At the WC level, CdMg₂O₄Zn (No. 160) shows a ΔEf of -2.09 eV per atom.